{"formula": "Ag2NiAl3", "sg": "P4/mmm", "xc": "mBEEF", "DOS within ~0.2 eV of EF [states/eV per atom]": 0.194}
{"formula": "tetragonal RbF2", "sg": "I4/mmm, #139", "case": "+3% uniaxial deformation along [100], cell otherwise fixed", "xc": "DFT-HSE06", "DOS within ~0.2 eV of EF [states/eV per atom]": 1.282, "average Fermi velocity [10⁵ m/s]": 1.353}
{"formula": "trigonal YNi2P2", "sg": "P-3m1, #164", "xc": "M06-SX", "DOS within ~0.2 eV of EF [states/eV per atom]": 0.413}
{"formula": "monoclinic ordered TiS0.5Se1.5", "sg": "Pm, #6", "xc": "DFT (LDA)", "DOS within ~0.2 eV of EF [states/eV per atom]": 0.279}
{"formula": "anti-rutile Ti2N", "xc": "DFT-HSE06", "DOS within ~0.2 eV of EF [states/eV per atom]": 0.315}
{"formula": "cubic Hf3Si", "sg": "Pm-3m, #221", "xc": "DFT-r2SCAN", "remark": "doubtful", "DOS within ~0.2 eV of EF [states/eV per atom]": 0.671}
{"formula": "TiNb5", "sg": "Cmmm", "case": "at 5 GPa", "xc": "DFT-HSE06", "DOS within ~0.2 eV of EF [states/eV per atom]": 1.077}
{"formula": "orthorhombic YCo2B2", "sg": "Fddd, #70", "xc": "DFT-HSE06", "DOS within ~0.2 eV of EF [states/eV per atom]": 0.298}
{"formula": "AuCoTe2", "sg": "P63/mmc", "xc": "DFT-HSE06", "remark": "doubtful", "DOS within ~0.2 eV of EF [states/eV per atom]": 0.119}
{"formula": "NiAuIn", "sg": "F-43m", "xc": "DFT-HSE06", "DOS within ~0.2 eV of EF [states/eV per atom]": 0.425, "average Fermi velocity [10⁵ m/s]": 9.725, "VRH shear modulus G [GPa]": 15.41, "Hill Young's modulus EH [GPa]": 44.12, "elastic stiffness coefficient c11 [GPa]": 134.3, "elastic stiffness coefficient c12 [GPa]": 93.20}
{"formula": "rhombohedral Ir2TiAl4", "sg": "R-3m, #166", "case": "using the Ir2CuAl4 cell parameters", "xc": "DFT (LDA)", "DOS within ~0.2 eV of EF [states/eV per atom]": 0.333}
{"formula": "orthorhombic CoNi3Cu2Sn2", "sg": "Fmmm, #69", "case": "under an applied pressure of 1.5 GPa", "xc": "AM05", "DOS within ~0.2 eV of EF [states/eV per atom]": 0.446}
{"formula": "D023 Pd3In", "xc": "MGGAC", "DOS within ~0.2 eV of EF [states/eV per atom]": 0.280}
{"formula": "orthorhombic Ti3MoIr2", "sg": "Cmmm, #65", "case": "+1% biaxial strain in (001), no Poisson relaxation", "xc": "DFT-PBEsol", "DOS within ~0.2 eV of EF [states/eV per atom]": 0.428, "ΔE vs. the undeformed cell [meV per atom]": 4.729, "⟨σ∥⟩ (tension positive) [GPa]": 5.124}
{"formula": "tetragonal PdNi8", "sg": "I4/mmm, #139", "xc": "HISS", "remark": "doubtful: the run may have ended in a false, metastable or unconverged electronic or spin state", "DOS within ~0.2 eV of EF [states/eV per atom]": 0.191, "near-EF spin polarization [%]": 10.91, "maximum local spin moment [Bohr magnetons]": 0.965}
{"formula": "cubic IrRhAgGa", "sg": "F-43m, #216", "xc": "optB86b-vdW", "DOS within ~0.2 eV of EF [states/eV per atom]": 1.018, "average Fermi velocity [10⁵ m/s]": 3.557}
{"formula": "TiRuGa", "sg": "Imma", "xc": "DFT-r2SCAN", "DOS within ~0.2 eV of EF [states/eV per atom]": 1.064, "isotropically averaged Drude plasma energy [eV]": 3.519, "ρ0λ averaged over transport directions [10⁻¹⁶ Ω m²]": 10.61}
{"formula": "Bi2Te3-type In2Te3", "case": "+4.5% uniaxial deformation along [11-20], cell otherwise fixed", "xc": "rVV10", "DOS within ~0.2 eV of EF [states/eV per atom]": 0.349, "ΔE vs. the undeformed cell [meV per atom]": 12.04, "uniaxial tensile stress (negative in compression) [GPa]": 2.513}
{"formula": "tetragonal Y3Co2Ga", "sg": "P4/mmm, #123", "case": "-0.75% equibiaxial strain in (001)", "xc": "DFT-r2SCAN", "DOS within ~0.2 eV of EF [states/eV per atom]": 0.488, "near-EF spin polarization [%]": -3.01, "maximum local spin moment [Bohr magnetons]": 1.458, "ΔE vs. the undeformed cell [meV per atom]": 1.170, "⟨σ∥⟩ (tension positive) [GPa]": -1.061}
{"formula": "Ta2WNb2", "sg": "I4mm", "xc": "WC", "DOS within ~0.2 eV of EF [states/eV per atom]": 1.147}
{"formula": "orthorhombic Nb3W2Mo", "sg": "Amm2, #38", "xc": "DFT-r2SCAN", "DOS within ~0.2 eV of EF [states/eV per atom]": 0.643, "isotropically averaged Drude plasma energy [eV]": 7.581, "ρ0λ averaged over transport directions [10⁻¹⁶ Ω m²]": 7.263}
{"formula": "Co4Ti3Mn", "sg": "Im-3m", "xc": "DFT-r2SCAN", "DOS within ~0.2 eV of EF [states/eV per atom]": 0.591, "near-EF spin polarization [%]": 76.09, "maximum local spin moment [Bohr magnetons]": 3.487}
{"formula": "trigonal SrLaAu2P2", "sg": "P-3m1, #164", "xc": "DFT-PBEsol", "DOS within ~0.2 eV of EF [states/eV per atom]": 0.369}
{"formula": "orthorhombic CaLaAuNi", "sg": "Amm2, #38", "case": "using the CaLaIrNi cell parameters", "xc": "r2SCAN+rVV10", "DOS within ~0.2 eV of EF [states/eV per atom]": 0.710, "average Fermi velocity [10⁵ m/s]": 3.696}
{"formula": "tetragonal CaRhNiSi2", "sg": "I-4m2, #119", "case": "uniaxially strained by -1.2% along [110]", "xc": "HSEsol", "DOS within ~0.2 eV of EF [states/eV per atom]": 0.386, "ΔE vs. the undeformed cell [meV per atom]": 1.016, "uniaxial tensile stress (negative in compression) [GPa]": -1.656}
{"formula": "cubic Pt3Rh", "sg": "Pm-3m, #221", "case": "under an applied pressure of 4 GPa", "xc": "DFT-r2SCAN", "DOS within ~0.2 eV of EF [states/eV per atom]": 1.708, "average Fermi velocity [10⁵ m/s]": 3.255}
{"formula": "monoclinic Al2Ir", "sg": "C2/m, #12", "case": "using the Al2Cu cell parameters", "xc": "OFR2", "DOS within ~0.2 eV of EF [states/eV per atom]": 0.373}
{"formula": "La2CuSi", "sg": "Pmm2", "case": "on the lattice of La2CuAl", "xc": "DFT-PBEsol", "DOS within ~0.2 eV of EF [states/eV per atom]": 0.774, "average Fermi velocity [10⁵ m/s]": 2.357, "isotropically averaged Drude plasma energy [eV]": 2.424, "ρ0λ averaged over transport directions [10⁻¹⁶ Ω m²]": 20.89}
{"formula": "tetragonal NiBiIn4", "sg": "P4/mmm, #123", "xc": "rev-vdW-DF2", "DOS within ~0.2 eV of EF [states/eV per atom]": 0.427}
{"formula": "hexagonal MoNi2Al", "sg": "P63/mmc, #194", "xc": "DFT (LDA)", "DOS within ~0.2 eV of EF [states/eV per atom]": 0.920}
{"formula": "orthorhombic ZrPd3Au2", "sg": "Cmmm, #65", "case": "+2% biaxial strain in (001), no Poisson relaxation", "xc": "LAK", "DOS within ~0.2 eV of EF [states/eV per atom]": 0.319}
{"formula": "rhombohedral Y2PtTe", "sg": "R-3m, #166", "xc": "DFT-r2SCAN", "DOS within ~0.2 eV of EF [states/eV per atom]": 0.564, "average Fermi velocity [10⁵ m/s]": 3.428, "isotropically averaged Drude plasma energy [eV]": 2.953, "in-plane Drude plasma frequency [eV]": 2.698, "intraband plasma energy for polarisation parallel to the c axis [eV]": 3.407, "ρ0λ averaged over transport directions [10⁻¹⁶ Ω m²]": 24.47}